Computed values

YAsO4 (P4/nbm, no. 125)
functional: hybrid DFT (HSE06)
minimum vertical separation between the two lowest conduction bands near the CBM (HSE06, up to 5 eV): 1.34 eV